{"compound": "β-trisilicon tetranitride", "system": "pair made of silicon-site carbon and nitrogen-site oxygen (C_Si–O_N), charge -2, spin 1/2, on the N site with 3 Si at a mean 1.74 Å, about C1 symmetry, nucleus: Si with 4 N at 1.72 to 1.74 Å, 2.51 Å from the atom with the most spin", "method": "PBEsol on HSE06 geometries", "atomic spin population (Voronoi partitioning) [electrons]": 0.010}
{"compound": "cubic yttrium sesquioxide", "space_group": "Ia-3, no. 206", "system": "hydrogen interstitial (H_i), charge 0, spin 1/2, about C3 symmetry, nucleus: Y with 6 O at 2.25 to 2.32 Å, 4.14 Å from the atom with the most spin, mean of 3 alike", "method": "PBEsol on HSE06 geometries", "remark": "this charge is never the stable one", "atomic spin population (Voronoi partitioning) [electrons]": 0.001}
{"compound": "4H-carborundum", "system": "pair made of a carbon monovacancy and a silicon monovacancy (V_C–V_Si), 4H polytype, charge 0, spin 1, on the hexagonal site of Si and the quasi-cubic site of C, about Cs symmetry, nucleus: Si with 4 C at 1.83 to 1.90 Å, 1.83 Å from the atom with the most spin, mean of 2 alike", "method": "HSE06", "remark": "the ground state is unsure", "atomic spin population (Voronoi partitioning) [electrons]": 0.009, "net s-electron spin within the atom's projector augmented-wave sphere [electrons]": -0.002, "p contribution to the site's PAW-sphere spin magnetisation [electrons]": -0.004, "d-orbital spin population in the atom's PAW sphere [electrons]": 0.009}
{"compound": "monoclinic HfO2", "space_group": "P21/c", "system": "interstitial Au, charge +2, spin 1/2, about Ci symmetry, nucleus: Hf with 7 O at 2.02 to 2.32 Å, 3.32 Å from the atom with the most spin, mean of 2 alike", "method": "DD-PBE0 on HSE06 geometries", "remark": "this charge is never the stable one", "atomic spin population (Voronoi partitioning) [electrons]": 0.000}
{"compound": "c-elemental silicon", "system": "rhodium substitutional (Rh_Si), charge 0, spin 1/2, about C3v symmetry, nucleus: Si with 4 Si at 2.35 to 2.36 Å, 6.06 Å from the atom with the most spin, mean of 3 alike", "method": "HSE06", "remark": "sensitive to the k-mesh", "atomic spin population (Voronoi partitioning) [electrons]": 0.039, "net s-electron spin within the atom's projector augmented-wave sphere [electrons]": 0.004, "p contribution to the site's PAW-sphere spin magnetisation [electrons]": 0.014, "d-orbital spin population in the atom's PAW sphere [electrons]": 0.001}
{"compound": "zinc blende gallium monoarsenide", "space_group": "F-43m, no. 216", "system": "gallium antisite on the arsenic site (Ga_As), charge -1, spin 1/2, about C3v symmetry, nucleus: Ga with 4 Ga at 2.38 to 2.55 Å, part of the defect and with the most spin", "method": "PBEsol on HSE06 geometries", "atomic spin population (Voronoi partitioning) [electrons]": 0.182}
{"compound": "zinc-blende SiGe", "space_group": "F-43m", "system": "vacancy of Si next to interstitial H, an ordered alloy, charge 0, spin 1/2, about Cs symmetry, nucleus: Si with 4 Ge at 2.40 to 2.41 Å, 2.4 Å from the atom with the most spin, mean of 2 alike", "method": "HSE06", "atomic spin population (Voronoi partitioning) [electrons]": 0.042, "net s-electron spin within the atom's projector augmented-wave sphere [electrons]": 0.001, "p contribution to the site's PAW-sphere spin magnetisation [electrons]": 0.009, "d-orbital spin population in the atom's PAW sphere [electrons]": 0.004}
{"compound": "α-quartz silicon(IV) oxide", "space_group": "P3221, no. 154", "system": "pair made of a silicon monovacancy and the hydrogen interstitial (V_Si–H_i), charge 0, spin 1/2, about C1 symmetry, nucleus: Si with 4 O at 1.61 to 1.62 Å, 3.11 Å from the atom with the most spin", "method": "DD-PBE0 on HSE06 geometries", "atomic spin population (Voronoi partitioning) [electrons]": 0.000}
{"compound": "2H-aluminium nitride", "system": "aluminum-site carbon (C_Al), charge 0, spin 1/2, about Cs symmetry, nucleus: Al with 4 N at 1.87 to 1.94 Å, 2.76 Å from the atom with the most spin, mean of 2 alike", "method": "r2SCAN on HSE06 geometries", "atomic spin population (Voronoi partitioning) [electrons]": 0.010}
{"compound": "rutile tin(IV) oxide", "system": "oxygen-site carbon (C_O), charge -1, spin 1/2, about C2v symmetry, nucleus: Sn with 6 O at 1.99 to 2.08 Å, 4.72 Å from the atom with the most spin", "method": "r2SCAN on HSE06 geometries", "atomic spin population (Voronoi partitioning) [electrons]": -0.001}
{"compound": "diamond-cubic Ge", "space_group": "Fd-3m", "system": "N on Ge's site, at the measured lattice, charge 0, spin 1/2, about C3v symmetry, nucleus: Ge with 4 Ge at 2.45 to 2.48 Å, 4.21 Å from the atom with the most spin, mean of 6 alike", "method": "DD-PBE0 on HSE06 geometries", "remark": "probably depends on the cell's size; sensitive to the k-mesh", "atomic spin population (Voronoi partitioning) [electrons]": 0.014}
{"compound": "rock salt magnesium monoxide", "system": "oxygen-site phosphorus (P_O), charge +1, spin 1, about D3d symmetry, nucleus: P with 6 Mg at 2.35 Å, part of the defect and with the most spin", "method": "r2SCAN on HSE06 geometries", "atomic spin population (Voronoi partitioning) [electrons]": 1.127}
{"compound": "disilicon dinitride oxide", "space_group": "Cmc21, no. 36", "system": "silicon-site copper (Cu_Si), charge +1, spin 2, about C1 symmetry, nucleus: Si with 1 O at 1.61 Å and 3 N at 1.71 to 1.74 Å, 3.19 Å from the atom with the most spin", "method": "DD-PBE0 on HSE06 geometries", "atomic spin population (Voronoi partitioning) [electrons]": -0.002}
{"compound": "ordered Hf0.5Zr0.5O2", "space_group": "Pc, no. 7", "system": "hafnium-site iron (Fe_Hf), polar orthorhombic phase, Hf and Zr in alternate (001) planes, charge 0, spin 3, about C1 symmetry, nucleus: O with 2 Zr at 2.02 to 2.15 Å and 1 Fe at 2.03 Å, 2.03 Å from the atom with the most spin", "method": "r2SCAN on HSE06 geometries", "remark": "a lower, rearranged state exists", "atomic spin population (Voronoi partitioning) [electrons]": 0.141}
{"compound": "m-zirconium(IV) oxide", "system": "pair made of oxygen-site fluorine and an oxygen monovacancy (F_O–V_O), charge 0, spin 1/2, on the O site with 4 Zr at a mean 2.21 Å and the O site with 3 Zr at a mean 2.09 Å, about C1 symmetry, nucleus: Zr with 6 O at 2.04 to 2.31 Å, 3.33 Å from the atom with the most spin", "method": "r2SCAN on HSE06 geometries", "atomic spin population (Voronoi partitioning) [electrons]": 0.054}
{"compound": "HfSiO4", "space_group": "I41/amd", "system": "N on O's site next to interstitial H, charge +1, spin 1/2, about C1 symmetry, nucleus: Hf with 7 O at 2.04 to 2.30 Å, 1 N at 2.23 Å and 1 H at 2.55 Å, 2.23 Å from the atom with the most spin", "method": "PBEsol on HSE06 geometries", "remark": "this charge is never the stable one", "atomic spin population (Voronoi partitioning) [electrons]": -0.008}